Computed values

Formula & Space group & Functional & Remark & Energy of mixing from InGa5P3As3 and InGa5P3Sb3 in the Pm structure [meV/atom] \\
\hline
AsGa₅InP₃Sb₂ & Pm, no. 6 & PBE+SOC & doubtful: it includes the strain energy of another functional's geometry & 2.929 \\